DFT results

According to PET-OMat-S (machine-learned potential), Si2CO6 (C2) (-1.5% biaxial strain in the (001) plane) has a strain energy of 2.480 meV per atom and an average in-plane stress (tensile positive) of -2.485 GPa.

At the DFT-PBEsol level, InGa2N2Sb (Imm2) (-1% isotropic strain within the (001) plane) (remark: doubtful) shows a strain energy of 1.716 meV per atom.

At the MACE-MPA-0 (machine-learned potential) level, wurtzite GaAs (P63mc) (-2% biaxial strain in the (10-10) plane) shows a strain energy of 7.986 meV per atom and an average in-plane stress (tensile positive) of -2.767 GPa.

According to PET-OMat-S (machine-learned potential), Zn4S2SeTe (P3m1) (+4.5% uniaxial strain along [0001]) has a strain energy of 13.66 meV per atom and a uniaxial stress (tension positive) of 4.159 GPa.

At the DFT-PBEsol level, Ba2MnMoO6 (Fm-3m) (+3% biaxial strain in the (001) plane) (remark: doubtful) shows a strain energy of 4.419 meV per atom.

At the MACE-MPA-0 (machine-learned potential) level, Ti2CN (P-3m1) ([0001] axis strained uniaxially by +0.75%) shows a strain energy of 0.836 meV per atom and a uniaxial stress (tension positive) of 3.624 GPa.

At the GFN1-xTB (tight binding) level, Sn7C (P-43m) (-4.5% (001) biaxial strain, out-of-plane dimension fixed) shows a strain energy of 48.20 meV per atom and an average in-plane stress (tensile positive) of -6.752 GPa.

At the PBE+D3(BJ) level, TiSn3S8 (Pm) (-0.8% isotropic strain within the (001) plane) shows a strain energy of 1.345 meV per atom and an average in-plane stress (tensile positive) of -1.220 GPa.

According to TPSS, LaLuO3 (P3m1) (+2.4% isotropic strain within the (0001) plane) has a strain energy of 12.63 meV per atom and an average in-plane stress (tensile positive) of 5.745 GPa.

According to PET-OMAD-S (machine-learned potential), Hf5Zr2C7 (I4/mmm) (-2% biaxial strain in the (001) plane) has a strain energy of 18.10 meV per atom and an average in-plane stress (tensile positive) of -12.45 GPa.

At the DFT-PBEsol level, ordered Si0.5Sn0.5 (Cm) (+3% shear, axes [100] and [010]) shows a strain energy of 2.300 meV per atom and a stress in shear of 0.931 GPa.

According to MACE-MPA-0 (machine-learned potential), AgSeVO5 (Pbcm) (+1.5% isotropic strain within the (100) plane) has a strain energy of 2.299 meV per atom and an average in-plane stress (tensile positive) of 1.674 GPa.